First-principles data

Within r²SCAN+rVV10, an O atom (in ClMoO2; bonded to Mo, and to W of the surface; one of 2 alike) of the adsorbed product of the step MoO2Cl2 → MoO2Cl* + Cl* on W(110), with half a layer of O in threefold hollows (2×1) (coverage 0.88 per nm²) (remark: the product may have lower forms) is found to have a bonded O–Mo distance of 1.82 Å, a bond length between adsorbate O and surface W of 2.04 Å and a z − z(top heavy atom of the adsorbate-free surface) of 1.0 Å.